{"formula": "rutile SnO2", "sg": "P42/mnm", "case": "As substituting for O, 3.12% As", "xc": "DFT (PBEsol)", "total spin moment per cell [Bohr magnetons]": 0.926, "highest spin magnetic moment among all atomic sites [Bohr magnetons]": 0.409}
{"formula": "CoCu3Al5", "sg": "C2", "case": "Pb_Al (next to 4 Cu), 1 out of 20", "xc": "r2SCAN meta-GGA", "remark": "doubtful", "total spin moment per cell [Bohr magnetons]": 6.506}
{"formula": "zinc orthotitanate", "sg": "P4322", "case": "P_Zn (4-fold site), 1 out of 8", "xc": "LDA+U", "total spin moment per cell [Bohr magnetons]": 1, "highest spin magnetic moment among all atomic sites [Bohr magnetons]": 0.441}
{"formula": "SnSiO4", "sg": "Cmmm", "case": "neutral F interstitial, 24-atom cell", "xc": "DFT (PBEsol)", "total spin moment per cell [Bohr magnetons]": 1, "highest spin magnetic moment among all atomic sites [Bohr magnetons]": 0.578}
{"formula": "In8As7Sb", "sg": "P-4m2", "case": "Ti substituting for In (next to 3 As and 1 Sb), 1 in 16", "xc": "r2SCAN+D3(BJ)-ATM", "total spin moment per cell [Bohr magnetons]": 0.926, "highest spin magnetic moment among all atomic sites [Bohr magnetons]": 0.813}
{"formula": "Gd6MoO12", "sg": "R-3", "case": "N_O (next to 4 Gd), doped with 8.33% nitrogen", "xc": "AM05+U", "total spin moment per cell [Bohr magnetons]": 43, "highest spin magnetic moment among all atomic sites [Bohr magnetons]": 6.885}
{"formula": "CdZn7O8", "sg": "P3m1", "case": "v_Zn⁰ (site 3 of 7), calculated in a cell of 48 atoms", "xc": "DFT-LDA", "remark": "doubtful: the moment doesn't fit the electron count, so bands are partly filled on this k-mesh", "total spin moment per cell [Bohr magnetons]": 1.353, "highest spin magnetic moment among all atomic sites [Bohr magnetons]": 0.348}
{"formula": "two-layer pseudowollastonite (CaSiO3)", "sg": "C2/c", "case": "Sb substituting for Ca (site 2 of 2), 1 in 6", "xc": "N12", "total spin moment per cell [Bohr magnetons]": 1, "highest spin magnetic moment among all atomic sites [Bohr magnetons]": 0.322}
{"formula": "InAl3As2Sb2", "sg": "R3m", "case": "Sb_In⁰, calculated in a cell of 32 atoms", "xc": "DFT (PBEsol)", "remark": "doubtful", "total spin moment per cell [Bohr magnetons]": 0.128, "highest spin magnetic moment among all atomic sites [Bohr magnetons]": 0.022}
{"formula": "Ga3AlP2As2", "sg": "P-4m2", "case": "Ge substituting for As, 1 in 8", "xc": "r2SCAN+D3(BJ)-ATM", "remark": "doubtful", "total spin moment per cell [Bohr magnetons]": 0.282, "highest spin magnetic moment among all atomic sites [Bohr magnetons]": 0.059}
{"formula": "MgNi2", "sg": "Fd-3m", "case": "Mn_Ni, 1 out of 16", "xc": "DFT (PBEsol)", "remark": "doubtful", "total spin moment per cell [Bohr magnetons]": 3.011}
{"formula": "Li2ScMnSe4", "sg": "P2/m", "case": "As_Se (next to 3 Li, 2 Mn and 1 Sc), 1 out of 16", "xc": "HISS", "total spin moment per cell [Bohr magnetons]": 15, "highest spin magnetic moment among all atomic sites [Bohr magnetons]": 4.391}
{"formula": "Si2CN4", "sg": "Pc", "case": "Fe substituting for Si, 1 in 8", "xc": "r2SCAN meta-GGA", "total spin moment per cell [Bohr magnetons]": 4.001, "highest spin magnetic moment among all atomic sites [Bohr magnetons]": 3.454}
{"formula": "Bi3SbSe3Te3", "sg": "Cm", "case": "Pb_Bi (site 2 of 3), 1 out of 9", "xc": "rVV10", "remark": "doubtful", "total spin moment per cell [Bohr magnetons]": 0.427, "highest spin magnetic moment among all atomic sites [Bohr magnetons]": 0.052}
{"formula": "RbCN5O2", "sg": "P1", "case": "Sr_Rb, 1 out of 4", "xc": "r2SCAN+D3(BJ)-ATM", "total spin moment per cell [Bohr magnetons]": 1, "highest spin magnetic moment among all atomic sites [Bohr magnetons]": 0.196}
{"formula": "Mg2Cd4S3Se3", "sg": "P2/m", "case": "As substituting for Se (next to 2 Cd and 4 Mg), 1 in 6", "xc": "HSE03", "remark": "doubtful", "total spin moment per cell [Bohr magnetons]": 0.001, "highest spin magnetic moment among all atomic sites [Bohr magnetons]": 0.001}